Calculated properties

RPBE gives CsYCdTe2Se in Cmcm (remark: doubtful: it includes the strain energy of another functional's geometry) an alloy formation enthalpy from the Cmcm parent compounds CsYCdSe$_{3}$ and CsYCdTe$_{3}$ of 8.180 meV per atom.